Crystal, Case, Functional, Remark, ΔBE(Ti 2p3/2) vs. the substrate peak [eV]
bare C54-TiSi2(001), "surface Ti atom (bonded to 6 Si, and to N of the adsorbate; 0.1 Å below the adsorbate-free surface's top heavy atom) beside adsorbed atomic N, coverage 0.64 per nm²", RPBE ΔSCF on r2SCAN+rVV10 geometries, "its lab check passed, but had no case like this; the thin slab distorts; the surface is metastable, as it has a lower form", 0.49
clean (100) surface of TiN, "surface Ti atom (bonded to 5 N and H; 0.1 Å below the adsorbate-free surface's top heavy atom) beside intact adsorbed Ta(NMe2)5, coverage 0.86 per nm²", PBEsol ΔSCF on r2SCAN+rVV10 geometries, "its lab check passed, but had no case like this", -0.02
bare anatase TiO2(101), "surface Ti atom (bonded to 5 O, and to O of the adsorbate; 0.7 Å below the adsorbate-free surface's top heavy atom; one of 2 alike) beside reacted hexafluoroacetylacetone (enol) (split into C5HF6O2 (on Ti) and H (on O)), coverage 0.86 per nm²", HSE06 ΔSCF on r2SCAN+rVV10 geometries, "its lab check passed, but had no case like this; other products may be lower; less sure, as electrons probably drifted into a level that the hole pulls down; less sure for a transition metal in a compound", -0.02